Simulation summary

DFT (PBEsol) gives a substitutional manganese impurity at the zinc site (MnZn) in ZnInGaO4 [R3m, rhombohedral] (modeled as ordered, net defect charge +1 e, N↑ − N↓ = 4) (remark: its small supercell probably lowers the symmetry) a separation between manganese and its 5th closest neighboring oxygen atom of 2.05 Å and a k_stretch(Mn–O) for the 5th nearest O of 2.3 eV/Å².